Relaxed structures from a DFT study of an O vacancy near the interface of GeO2 on Ge(111)

They can include metastable forms and reference structures, such as a clean host or a free molecule. Learned potentials proposed many of the starting structures, and made any amorphous part.

A periodic cell (Ge119H4O63), relaxed in HSE06:
186
Lattice="12.0419 0 0 -2.007 10.4286 0 0.332 0.7601 27.855" pbc="T T T"
Ge 4.202 0.211 0.806
Ge 6.182 3.682 0.8
Ge 4.101 7.207 0.882
Ge 11.911 0.292 0.994
Ge 2.097 3.61 0.955
Ge -0.021 7.142 0.99
Ge 10.089 3.745 1.144
Ge 8.131 0.226 1.185
Ge 8.171 7.264 1.221
Ge 0.022 9.551 1.484
Ge 2.083 6.008 1.612
Ge 6.093 6.018 1.63
Ge 4.157 2.522 1.65
Ge 0.062 2.569 1.836
Ge 4.08 9.457 1.803
Ge 8.082 2.568 1.859
Ge 10.098 6.021 2.002
Ge 8.077 9.52 2.062
Ge 4.126 2.525 4.136
Ge 2.073 6.005 4.108
Ge 6.099 5.997 4.132
Ge 0.068 9.519 4.054
Ge 4.089 9.486 4.245
Ge 0.087 2.548 4.271
Ge 8.086 2.572 4.294
Ge 10.112 6.006 4.41
Ge 8.104 9.501 4.449
Ge 2.106 1.373 4.994
Ge 4.076 4.849 4.955
Ge 2.044 8.326 4.969
Ge 6.087 1.378 5.053
Ge 10.1 1.426 5.104
Ge 0.114 4.854 5.086
Ge 8.052 4.875 5.124
Ge 6.064 8.285 5.07
Ge 10.155 8.356 5.107
Ge 4.07 4.842 7.423
Ge 2.1 1.369 7.47
Ge 6.098 1.387 7.496
Ge 10.099 1.413 7.532
Ge 0.105 4.836 7.53
Ge 2.062 8.321 7.456
Ge 6.07 8.296 7.518
Ge 8.061 4.864 7.578
Ge 10.13 8.34 7.565
Ge 12.104 0.251 8.311
Ge 2.108 3.675 8.34
Ge 6.025 3.695 8.342
Ge 10.1 3.725 8.347
Ge 0.084 7.145 8.334
Ge 4.051 7.133 8.299
Ge 2.094 10.645 8.282
Ge 6.089 10.631 8.29
Ge 8.08 7.185 8.377
Ge 2.122 10.645 10.729
Ge 6.104 10.629 10.735
Ge 2.122 3.678 10.818
Ge 5.997 3.684 10.805
Ge 10.096 3.718 10.797
Ge 0.082 7.13 10.774
Ge 4.07 7.116 10.763
Ge 10.095 10.685 10.755
Ge 8.062 7.176 10.851
Ge 0.084 9.492 11.391
Ge 8.032 2.537 11.472
Ge 4.106 9.436 11.523
Ge 0.082 2.575 11.6
Ge 10.088 6.034 11.629
Ge 8.101 9.516 11.636
Ge 2.075 5.992 11.673
Ge 6.035 5.978 11.697
Ge 4.05 2.454 11.767
Ge 0.079 9.487 13.767
Ge 7.995 2.564 13.88
Ge 4.154 9.389 13.958
Ge 0.089 2.58 14.058
Ge 10.051 6.017 14.083
Ge 8.128 9.532 14.113
Ge 6.01 5.908 14.199
Ge 2.038 6.014 14.158
Ge 4.005 2.349 14.323
Ge 10.022 1.526 14.638
Ge 2.052 8.424 14.717
Ge 10.201 8.374 14.737
Ge 6.162 1.213 14.827
Ge 8.072 4.797 14.826
Ge -0.005 4.906 14.942
Ge 6.159 8.272 14.859
Ge 1.871 1.164 14.973
Ge 3.938 4.703 15.048
O 9.848 2.241 16.278
H 8.245 4.672 16.332
O -1.35 8.653 16.44
O 1.908 8.91 16.445
O 6.591 0.611 16.463
O 6.511 8.31 16.621
O 3.77 4.463 16.805
Ge -1.069 10.314 16.982
O 4.048 7.337 17.217
Ge 0.236 5.324 17.376
O 9.346 10.677 17.577
O 6.284 5.695 17.718
Ge 2.474 7.89 17.74
Ge 10.213 1.533 17.812
O 6.593 2.988 17.769
O 1.475 6.493 17.794
Ge 5.682 7.327 17.796
Ge 7.035 1.317 17.983
O 1.144 3.915 17.983
Ge 2.874 3.969 18.201
O 10.86 5.86 18.238
O -0.008 10.191 18.371
O 8.682 1.02 18.458
O 3.265 2.295 18.521
Ge 6.842 4.403 18.736
O 10.941 2.759 18.802
O 8.546 4.493 19.024
O 8.598 7.302 19.243
O 6.135 0.625 19.269
O 2.615 8.574 19.316
Ge 9.569 5.855 19.389
O 5.856 7.922 19.419
Ge 2.471 1.046 19.453
O 3.406 4.935 19.562
Ge 3.101 10.011 20.163
Ge 11.748 2.579 20.336
O 6.068 4.248 20.288
Ge 7.389 8.024 20.272
O 1.073 1.519 20.355
O 7.751 9.713 20.374
O 1.647 10.874 20.568
O 0.282 4.109 20.905
Ge 4.472 4.6 20.893
O 10.057 5.773 21.044
O 10.489 1.951 21.363
O 3.954 9.612 21.608
O 0.583 6.741 21.723
Ge 7.936 10.775 21.733
O 7.248 7.143 21.782
O 3.909 3.267 21.863
Ge -0.502 5.354 21.86
O 4.596 6.015 21.89
O 0.28 9.505 22.635
O 9.248 10.026 22.61
O 6.436 10.866 22.599
Ge 5.926 6.659 22.817
Ge 0.873 7.899 22.974
Ge 3.912 9.034 23.239
H 11.256 4.918 23.275
O 2.071 1.814 23.395
O 2.546 7.967 23.415
H 8.593 0.682 23.521
Ge 3.369 2.972 23.483
O 5.307 8.067 23.627
O 6.416 5.45 24.015
Ge 0.055 10.602 23.975
O 2.744 4.437 24.201
O -0.094 7.414 24.349
Ge 9.177 9.804 24.313
O 3.999 10.319 24.424
O 4.647 2.386 24.533
O 8.759 8.147 24.553
O -1.33 10.265 24.95
O 7.979 10.886 24.97
O 1.305 10.354 25.166
Ge 4.805 0.806 25.291
O 9.926 3.103 25.772
Ge 2.924 5.055 25.817
Ge 6.181 5.49 25.758
O -0.157 5.093 25.937
O 9.216 5.783 25.89
Ge 0.407 6.74 25.855
O 2.131 6.594 25.99
Ge 8.487 7.345 26.055
O 4.524 5.542 26.228
O 6.79 7.034 26.304
Ge 10.1 1.477 26.376
Ge 10.32 4.605 26.582
O 6.819 4.283 26.87
O 5.157 0.991 26.972
O 2.394 3.955 27.055
O -0.163 7.762 27.123
O 11.64 1.329 27.185
H 4.415 8.116 27.219
O 8.696 0.986 27.275
O 8.93 8.382 27.364

A periodic cell (Ge119H4O63, charge -1, net moment 1 μB), relaxed in HSE06:
186
Lattice="12.0419 0 0 -2.007 10.4286 0 0.332 0.7601 27.855" pbc="T T T"
Ge 4.219 0.208 0.806
Ge 6.199 3.688 0.807
Ge 4.125 7.219 0.879
Ge 11.931 0.301 0.999
Ge 2.109 3.624 0.953
Ge 0.006 7.159 0.982
Ge 10.112 3.753 1.146
Ge 8.153 0.238 1.19
Ge 8.19 7.271 1.224
Ge 0.041 9.562 1.501
Ge 4.172 2.527 1.643
Ge 2.106 6.022 1.612
Ge 6.113 6.027 1.637
Ge 0.084 2.579 1.848
Ge 4.102 9.467 1.809
Ge 8.103 2.578 1.867
Ge 10.129 6.035 1.992
Ge 8.098 9.528 2.067
Ge 4.147 2.538 4.135
Ge 2.102 6.022 4.107
Ge 6.127 6.01 4.136
Ge 0.092 9.536 4.068
Ge 0.111 2.565 4.284
Ge 8.112 2.584 4.303
Ge 4.114 9.499 4.25
Ge 10.151 6.027 4.399
Ge 8.131 9.514 4.455
Ge 2.131 1.391 5.009
Ge 4.102 4.864 4.958
Ge 2.068 8.339 4.979
Ge 6.108 1.391 5.061
Ge 10.127 1.438 5.119
Ge 0.147 4.877 5.096
Ge 8.094 4.896 5.111
Ge 6.088 8.297 5.077
Ge 10.183 8.371 5.119
Ge 4.102 4.857 7.427
Ge 2.128 1.391 7.489
Ge 6.12 1.402 7.507
Ge 10.132 1.427 7.549
Ge 0.146 4.867 7.542
Ge 2.088 8.338 7.467
Ge 6.097 8.308 7.525
Ge 8.112 4.887 7.558
Ge 10.16 8.359 7.579
Ge 4.122 0.228 8.306
Ge 0.097 0.267 8.338
Ge 6.082 3.726 8.311
Ge 10.146 3.746 8.346
Ge 4.075 7.147 8.31
Ge 6.114 10.644 8.298
Ge 2.139 3.698 8.363
Ge 0.114 7.175 8.37
Ge 8.11 7.199 8.383
Ge 6.124 10.643 10.743
Ge 2.164 3.694 10.842
Ge 6.058 3.718 10.759
Ge 10.161 3.733 10.795
Ge 4.088 7.132 10.777
Ge 0.112 7.173 10.821
Ge 2.135 10.668 10.756
Ge 10.131 10.7 10.787
Ge 8.088 7.192 10.856
Ge 8.091 2.565 11.439
Ge 0.106 9.527 11.505
Ge 4.12 9.45 11.537
Ge 0.127 2.582 11.646
Ge 10.115 6.046 11.634
Ge 8.123 9.531 11.64
Ge 4.137 2.502 11.735
Ge 2.096 6.01 11.707
Ge 6.062 5.993 11.695
Ge 8.059 2.567 13.838
Ge 0.065 9.581 13.906
Ge 4.152 9.416 13.977
Ge 0.147 2.541 14.109
Ge 10.06 6.015 14.085
Ge 8.141 9.528 14.116
Ge 3.988 2.346 14.246
Ge 6.007 5.92 14.199
Ge 2.045 6.04 14.202
Ge 6.187 1.283 14.738
Ge 10.06 1.513 14.664
Ge 8.073 4.793 14.794
Ge 10.193 8.357 14.774
Ge 2.045 8.46 14.769
Ge -0.006 4.877 14.928
Ge 6.161 8.285 14.859
Ge 3.945 4.677 15.014
Ge 1.89 1.211 15.239
O 6.796 0.748 16.343
O 9.843 2.127 16.337
H 8.227 4.631 16.302
O 10.499 8.528 16.529
O 1.94 8.926 16.511
O 6.481 8.305 16.635
O 3.759 4.408 16.774
Ge -1.333 10.214 17.087
O 4.023 7.301 17.267
Ge 0.212 5.249 17.37
O 6.269 5.659 17.681
O 1.466 6.429 17.666
Ge 5.667 7.295 17.792
Ge 2.439 7.834 17.773
Ge 10.121 1.48 17.915
O 9.125 10.505 17.883
Ge 6.954 1.292 17.969
O 6.325 2.916 17.966
O 1.138 3.87 18.017
Ge 2.876 3.874 18.158
O 10.911 5.818 18.34
O 3.219 2.185 18.446
O -0.172 10.08 18.436
O 8.558 1.184 18.628
Ge 6.796 4.388 18.741
O 10.942 2.737 18.81
O 8.52 4.438 18.898
O 4.018 10.621 18.911
O 8.596 7.238 19.291
Ge 2.415 0.963 19.41
Ge 9.542 5.768 19.385
O 5.843 7.824 19.439
O 2.466 8.391 19.415
O 3.428 4.824 19.535
Ge 3.036 9.886 20.109
Ge 11.752 2.556 20.34
Ge 7.369 7.964 20.29
O 1.104 1.537 20.39
O 6.121 4.383 20.352
O 7.669 9.665 20.386
O 1.648 10.847 20.507
Ge 4.476 4.592 20.893
O 0.267 4.071 20.972
O 9.952 5.594 21.06
O 10.481 1.908 21.353
O 3.958 9.646 21.556
O 0.44 6.748 21.694
Ge 7.899 10.744 21.719
O 7.219 7.124 21.824
O 3.983 3.242 21.884
Ge -0.576 5.31 21.875
O 4.526 6.01 21.899
O 0.223 9.524 22.6
O 9.208 9.986 22.596
O 6.413 10.866 22.61
Ge 5.869 6.641 22.817
Ge 0.803 7.908 22.92
Ge 3.873 9.034 23.178
H 11.212 4.928 23.312
O 2.492 7.974 23.295
O 2.078 1.83 23.395
H 8.587 0.7 23.523
Ge 3.389 2.973 23.486
O 5.244 8.054 23.615
O 6.354 5.434 24.023
Ge 0.035 10.612 23.952
O 2.768 4.444 24.196
O -0.112 7.451 24.34
Ge 9.158 9.801 24.302
O 3.959 10.306 24.378
O 4.635 2.381 24.57
O 8.761 8.141 24.558
O -1.354 10.294 24.927
O 7.972 10.887 24.973
O 1.282 10.336 25.141
Ge 4.785 0.781 25.283
O 9.966 3.111 25.766
Ge 2.92 5.067 25.811
Ge 6.165 5.488 25.769
Ge 0.419 6.776 25.835
O -0.147 5.13 25.927
O 9.215 5.777 25.9
O 2.145 6.62 25.933
Ge 8.486 7.34 26.057
O 4.517 5.53 26.273
O 6.786 7.035 26.294
Ge 10.121 1.484 26.375
Ge 10.342 4.615 26.584
O 6.826 4.286 26.873
O 5.154 0.927 26.963
O 2.363 3.982 27.05
O -0.125 7.803 27.11
O 11.658 1.33 27.186
H 4.442 8.133 27.216
O 8.713 1.01 27.278
O 8.934 8.38 27.36

A periodic cell (Ge119H4O63, charge -2), relaxed in HSE06:
186
Lattice="12.0419 0 0 -2.007 10.4286 0 0.332 0.7601 27.855" pbc="T T T"
Ge 4.233 0.212 0.804
Ge 6.216 3.695 0.8
Ge 2.126 3.631 0.947
Ge 4.146 7.228 0.873
Ge 11.951 0.309 1.001
Ge 0.03 7.17 0.974
Ge 10.129 3.759 1.148
Ge 8.171 0.247 1.195
Ge 8.21 7.276 1.218
Ge 0.061 9.57 1.508
Ge 4.19 2.534 1.64
Ge 2.128 6.03 1.608
Ge 6.132 6.033 1.636
Ge 4.12 9.475 1.808
Ge 0.104 2.587 1.851
Ge 8.119 2.586 1.87
Ge 10.154 6.047 1.982
Ge 8.119 9.534 2.067
Ge 4.172 2.55 4.133
Ge 2.129 6.034 4.103
Ge 6.154 6.022 4.134
Ge 0.117 9.55 4.073
Ge 4.137 9.51 4.25
Ge 0.136 2.58 4.288
Ge 8.136 2.595 4.306
Ge 10.184 6.045 4.387
Ge 8.157 9.524 4.456
Ge 2.156 1.405 5.014
Ge 4.129 4.876 4.959
Ge 2.092 8.349 4.981
Ge 6.131 1.401 5.065
Ge 10.153 1.449 5.123
Ge 0.175 4.894 5.099
Ge 8.131 4.913 5.098
Ge 6.113 8.309 5.078
Ge 10.21 8.384 5.125
Ge 4.133 4.871 7.428
Ge 2.157 1.409 7.495
Ge 6.146 1.414 7.511
Ge 0.178 4.89 7.548
Ge 8.157 4.906 7.54
Ge 6.125 8.322 7.527
Ge 2.116 8.353 7.469
Ge 10.164 1.441 7.555
Ge 10.191 8.377 7.587
Ge 4.145 0.238 8.316
Ge 8.15 0.23 8.3
Ge 6.132 3.75 8.286
Ge 4.104 7.16 8.315
Ge 0.13 0.282 8.353
Ge 2.167 3.718 8.37
Ge 10.184 3.76 8.351
Ge 0.145 7.2 8.392
Ge 8.141 7.212 8.382
Ge 6.123 3.75 10.723
Ge 6.154 10.661 10.743
Ge 2.202 3.709 10.847
Ge 10.213 3.741 10.803
Ge 4.115 7.148 10.783
Ge -1.872 10.719 10.806
Ge 2.155 10.692 10.767
Ge 0.147 7.213 10.851
Ge 8.119 7.207 10.855
Ge 8.137 2.583 11.442
Ge 4.144 9.471 11.533
Ge 10.148 6.059 11.626
Ge 8.153 9.546 11.638
Ge 0.134 9.562 11.586
Ge 0.172 2.592 11.687
Ge 4.217 2.551 11.685
Ge 2.124 6.024 11.72
Ge 6.095 6.009 11.694
Ge 8.117 2.552 13.846
Ge 4.173 9.443 13.972
Ge 0.072 9.667 14.008
Ge 3.954 2.319 14.144
Ge 10.085 6.023 14.072
Ge 8.177 9.526 14.111
Ge 0.243 2.513 14.16
Ge 6.018 5.92 14.202
Ge 2.074 6.056 14.222
Ge 6.184 1.329 14.69
Ge 10.127 1.506 14.675
Ge 8.099 4.794 14.766
Ge 6.179 8.296 14.832
Ge 10.212 8.347 14.803
Ge 2.062 8.49 14.769
Ge 0.012 4.869 14.905
Ge 3.959 4.631 14.978
Ge 1.956 1.255 15.466
O 6.738 0.789 16.324
H 8.259 4.639 16.277
O 9.813 2.041 16.358
O 1.986 8.944 16.521
O 6.442 8.334 16.623
O 10.366 8.425 16.578
O 3.738 4.345 16.744
Ge -1.55 10.16 17.101
O 4.004 7.235 17.267
Ge 0.192 5.242 17.352
O 6.286 5.669 17.641
O 1.423 6.446 17.634
Ge 5.653 7.291 17.761
Ge 2.435 7.816 17.763
Ge 6.872 1.311 17.953
Ge 10.041 1.407 17.951
O 6.24 2.936 17.983
O 1.116 3.87 18.023
O 8.941 10.37 18.037
Ge 2.855 3.817 18.13
O 10.916 5.788 18.377
O -0.317 10.032 18.444
O 3.17 2.135 18.472
O 8.454 1.242 18.66
Ge 6.776 4.4 18.72
O 10.911 2.676 18.798
O 8.5 4.443 18.883
O 3.931 10.626 18.879
O 8.585 7.253 19.3
Ge 2.321 0.9 19.388
Ge 9.519 5.772 19.377
O 5.815 7.793 19.421
O 2.472 8.348 19.417
O 3.415 4.782 19.505
Ge 2.979 9.874 20.088
Ge 11.704 2.528 20.334
O 6.116 4.431 20.34
Ge 7.331 7.954 20.282
O 1.064 1.524 20.419
O 7.542 9.663 20.422
O 1.561 10.781 20.489
Ge 4.46 4.581 20.864
O 0.212 4.047 20.974
O 9.906 5.595 21.061
O 10.424 1.905 21.36
O 3.918 9.678 21.542
O 0.406 6.73 21.688
Ge 7.833 10.747 21.733
O 7.187 7.101 21.812
O 4.007 3.225 21.874
Ge -0.621 5.295 21.866
O 4.483 5.988 21.893
O 0.18 9.512 22.595
O 9.159 9.98 22.583
O 6.37 10.882 22.662
Ge 5.833 6.624 22.795
Ge 0.775 7.899 22.902
Ge 3.849 9.035 23.15
H 11.171 4.928 23.308
O 2.465 7.978 23.266
O 2.083 1.832 23.386
Ge 3.401 2.968 23.471
H 8.57 0.708 23.572
O 5.212 8.044 23.587
Ge 0.025 10.614 23.937
O 6.327 5.427 24.013
O 2.785 4.438 24.188
O -0.121 7.446 24.338
Ge 9.147 9.802 24.287
O 3.942 10.284 24.377
O 4.637 2.37 24.565
O 8.775 8.137 24.55
O -1.371 10.317 24.907
O 7.966 10.879 24.986
O 1.268 10.332 25.13
Ge 4.776 0.768 25.276
O 9.989 3.112 25.762
Ge 2.929 5.064 25.802
Ge 6.165 5.488 25.76
Ge 0.432 6.782 25.827
O -0.131 5.136 25.939
O 9.228 5.775 25.898
O 2.158 6.621 25.909
Ge 8.496 7.337 26.049
O 4.522 5.528 26.281
O 6.794 7.036 26.275
Ge 10.137 1.486 26.378
Ge 10.357 4.616 26.586
O 6.837 4.292 26.863
O 5.151 0.915 26.954
O 2.368 3.984 27.044
O -0.093 7.824 27.098
O 11.676 1.334 27.186
H 4.463 8.144 27.21
O 8.727 1.025 27.282
O 8.944 8.381 27.349

A periodic cell (Ge119H4O63, charge -2), relaxed in HSE06:
186
Lattice="12.0419 0 0 -2.007 10.4286 0 0.332 0.7601 27.855" pbc="T T T"
Ge 4.175 0.201 0.807
Ge 6.16 3.68 0.843
Ge 4.087 7.215 0.889
Ge 11.892 0.299 0.995
Ge 2.069 3.615 0.963
Ge -0.032 7.156 0.983
Ge 8.119 0.231 1.191
Ge 10.066 3.751 1.166
Ge 8.151 7.269 1.237
Ge 0.001 9.56 1.512
Ge 2.068 6.017 1.619
Ge 4.13 2.517 1.663
Ge 6.075 6.025 1.656
Ge 4.064 9.467 1.814
Ge 0.042 2.575 1.86
Ge 8.066 2.567 1.894
Ge 10.092 6.037 2.005
Ge 8.065 9.529 2.077
Ge 2.067 6.026 4.114
Ge 0.058 9.54 4.081
Ge 4.111 2.535 4.157
Ge 6.092 6.014 4.152
Ge 0.078 2.57 4.299
Ge 8.08 2.581 4.332
Ge 4.081 9.505 4.258
Ge 10.116 6.033 4.413
Ge 8.1 9.518 4.466
Ge 2.093 1.392 5.035
Ge 4.066 4.867 4.97
Ge 2.036 8.344 4.99
Ge 6.073 1.39 5.093
Ge 10.101 1.438 5.144
Ge 0.114 4.885 5.111
Ge 8.058 4.901 5.127
Ge 6.056 8.304 5.09
Ge 10.151 8.377 5.139
Ge 4.069 4.867 7.438
Ge 2.093 1.399 7.519
Ge 6.089 1.402 7.544
Ge 2.059 8.348 7.479
Ge 6.07 8.321 7.538
Ge 10.117 1.434 7.574
Ge 0.117 4.89 7.559
Ge 8.082 4.901 7.574
Ge 10.136 8.373 7.6
Ge 4.082 0.228 8.341
Ge 6.05 3.737 8.324
Ge 4.048 7.157 8.324
Ge 6.099 10.654 8.322
Ge 12.114 0.268 8.394
Ge 2.106 3.715 8.379
Ge 10.119 3.761 8.35
Ge 0.09 7.199 8.405
Ge 8.084 7.217 8.402
Ge 6.04 3.737 10.769
Ge 10.139 3.755 10.792
Ge 4.064 7.147 10.791
Ge 2.088 10.659 10.796
Ge 6.13 10.654 10.767
Ge 2.123 3.718 10.857
Ge 0.093 7.215 10.863
Ge 8.078 7.222 10.876
Ge 10.118 10.71 10.855
Ge 8.075 2.584 11.434
Ge 4.114 9.474 11.527
Ge 10.101 6.064 11.637
Ge 4.112 2.519 11.701
Ge 0.087 2.609 11.672
Ge 2.073 6.034 11.739
Ge 6.051 6.02 11.697
Ge 0.074 9.544 11.663
Ge 8.11 9.539 11.734
Ge 8.101 2.607 13.829
Ge 4.163 9.454 13.955
Ge 0.254 2.558 14.132
Ge 10.064 6.123 14.08
Ge 0.061 9.721 14.102
Ge 4.001 2.385 14.18
Ge 6.016 5.95 14.197
Ge 2.021 6.093 14.242
Ge 8.151 9.565 14.242
Ge 6.212 1.33 14.714
Ge 10.113 1.574 14.66
Ge 8.101 4.843 14.767
Ge 2.072 8.532 14.793
Ge -0.047 4.895 14.906
Ge 6.137 8.302 14.901
Ge 3.947 4.707 14.962
Ge 10.209 8.425 14.965
Ge 2.061 1.397 15.422
O 6.794 0.774 16.323
O 9.764 2.195 16.305
H 8.228 4.672 16.278
O 2.287 9.035 16.514
O 3.803 4.315 16.706
O 6.303 8.241 16.699
O 10.436 8.207 16.679
Ge 0.161 5.308 17.342
O 1.147 6.747 17.419
O 3.915 6.985 17.404
O 9.098 10.434 17.409
O 6.292 5.552 17.715
Ge 10.161 1.379 17.788
Ge 5.579 7.143 17.835
Ge 2.427 7.833 17.757
Ge 6.988 1.212 17.978
O 6.282 2.802 18.11
Ge 2.932 3.907 18.137
O 1.208 4.071 18.062
O -0.133 10.234 18.079
Ge 10.292 9.198 18.247
O 3.268 2.255 18.514
O 10.917 5.704 18.469
O 8.612 1.117 18.582
O 11.046 2.591 18.704
Ge 6.804 4.291 18.8
O 4.117 10.471 18.915
O 8.532 4.268 18.953
Ge 2.408 0.922 19.256
O 8.436 7.006 19.313
Ge 9.509 5.628 19.441
O 2.442 8.329 19.421
O 3.505 4.875 19.504
O 5.752 7.695 19.484
Ge 3.018 9.84 20.077
O 1.11 1.413 20.33
Ge 11.773 2.448 20.268
Ge 7.286 7.845 20.307
O 7.652 9.541 20.332
O 6.143 4.385 20.421
O 1.629 10.81 20.402
Ge 4.476 4.58 20.9
O 0.249 3.962 20.953
O 9.922 5.508 21.125
O 10.467 1.816 21.257
O 3.885 9.609 21.571
Ge 7.87 10.664 21.633
O 0.427 6.651 21.708
O 3.937 3.227 21.87
Ge -0.577 5.195 21.876
O 7.173 7.107 21.893
O 4.484 5.966 21.955
O 6.384 10.805 22.525
O 0.192 9.462 22.576
O 9.156 9.929 22.567
Ge 5.819 6.612 22.865
Ge 0.759 7.842 22.911
Ge 3.812 8.994 23.185
H 11.258 4.801 23.319
O 2.44 7.925 23.324
H 8.553 0.709 23.415
O 2.039 1.786 23.362
Ge 3.34 2.941 23.464
O 5.18 8.023 23.656
Ge -0.009 10.565 23.913
O 6.322 5.408 24.068
O 2.708 4.396 24.205
O -0.164 7.41 24.338
Ge 9.096 9.79 24.274
O 3.902 10.274 24.382
O 4.582 2.35 24.556
O 8.67 8.143 24.572
O -1.404 10.261 24.886
O 7.937 10.911 24.942
O 1.224 10.306 25.124
Ge 4.725 0.752 25.274
O 9.91 3.112 25.784
Ge 2.872 5.028 25.815
Ge 6.121 5.465 25.807
Ge 0.377 6.757 25.838
O 9.174 5.784 25.913
O 2.102 6.585 25.935
O -0.194 5.115 25.961
Ge 8.428 7.339 26.073
O 4.466 5.488 26.291
O 6.734 7.016 26.335
Ge 10.084 1.477 26.366
Ge 10.287 4.613 26.605
O 6.791 4.27 26.91
O 5.088 0.912 26.957
O 2.315 3.954 27.064
O -0.152 7.801 27.108
O 11.623 1.32 27.177
H 4.406 8.125 27.226
O 8.687 0.988 27.278
O 8.888 8.381 27.371
